According to r²SCAN+rVV10, PdCo8 (space group I4/mmm) (+1% biaxial strain in the (001) plane) has a net magnetization of 1.69 μB/atom.
According to DFT (r2SCAN), Cl6FeIn (space group #2) has a net magnetization of 0.00 μB/atom.
At the PBEsol0 level, R-phase BiFeO3 (under biaxial strain of -3% in the (0001) plane) shows a net magnetization of 0.00 μB/atom. Experimentally, BiFeO3 (perovskite) has a saturation moment per atom of 0.01 μB (in a saturating field, 5 K, weak ferromagnetism of canted antiferromagnet, epitaxial film, SQUID magnetometry).
At the WC level, CuMnPtSc (space group #216) shows a net magnetization of 1.04 μB/atom.
According to hybrid DFT (HSE06), ilmenite-type Cl3MnNa (under biaxial strain of +1.5% in the (11-20) plane) has a net magnetization of 1.00 μB/atom.
According to DFT (r2SCAN), Co4Ga3Ge (space group #123) (under uniaxial strain of +1% in the [110] direction, other dimensions fixed) has a net magnetization of 0.30 μB/atom.
At the optB88-vdW level, BCo2 (space group #140) (under biaxial strain of +0.8% in the (001) plane) shows a net magnetization of 0.60 μB/atom. As measured, unstrained BCo2 (Al2Cu type, I4/mcm) has a saturation moment per atom of 0.507 μB (bulk magnetic measurements).
At the DFT-PBEsol level, AgCoIrNi (space group #25) shows a net magnetization of 0.65 μB/atom.